With r2SCAN+rVV10, we obtain for CuYRbCl<sub>5</sub> [C2/c] a formation energy of -2.08 eV atom⁻¹. With r2SCAN, we obtain for Ac<sub>2</sub>H<sub>2</sub>TeS [P-3m1] a formation energy of -1.66 eV atom⁻¹. Calculations on ScNiAc<sub>2</sub>O<sub>6</sub> [C2/m] with r2SCAN+U yield a formation energy of -3.16 eV atom⁻¹. With r2SCAN, we obtain for Pd14AuSb [Amm2] a formation energy of -0.09 eV atom⁻¹. With r2SCAN, we obtain for AlMoMn<sub>2</sub> [Fm-3m] a formation energy of -0.14 eV atom⁻¹. With r2SCAN, we obtain for Ti2Co2Pt [Cmcm] a formation energy of -0.51 eV atom⁻¹. Calculations on K<sub>3</sub>TeF<sub>7</sub> [Cm] with r2SCAN yield a formation energy of -2.68 eV atom⁻¹. With r2SCAN+rVV10, we obtain for C<sub>18</sub>H<sub>10</sub>Cl<sub>6</sub>N<sub>4</sub> [C2/c] a formation energy of -0.04 eV atom⁻¹.